## C15 YFe2 (Fd-3m)
r2SCAN meta-GGA results
heat of formation: 0.0 eV atom⁻¹

## Mg$_{2}$CdSe$_{3}$ (Cc), bands: hse06, direction: fastest, kelvin: 300, field: 100, length: 50, screening: 0.087
ensemble Monte Carlo (on r²SCAN's valleys corrected by HSE06, with an input set by hand) results
remark: with an input chosen by hand
average electron velocity over the first 50 nm at 100 kV/cm: 1.98 10⁷ cm/s
electron mobility parallel to the electric field (Monte Carlo): 340 cm² V⁻¹ s⁻¹

## La$_{2}$Zr$_{2}$O$_{7}$ (C2/m)
r2SCAN meta-GGA results
clamped-ion permittivity ε$_{∞}$ computed with the r2SCAN functional: 3.60

## CaMg4Zn (Pmma), (012) surface
r2SCAN meta-GGA results
surface energy: 0.8 J/m²